Computed values

Within GGA-PBEsol, CuAu-ordered Ga2PAs (space group P-4m2) (+0.5% uniaxial strain along [001]) is found to have an E_strained − E_unstrained of 0.117 meV/atom and a uniaxial stress (+ tensile, − compressive) of 0.445 GPa. O8Ti3Zr (space group Cm) (+2% isotropic strain within the (010) plane) was studied in GGA-PBEsol, where its electron effective mass m* equals 0.76 mₑ.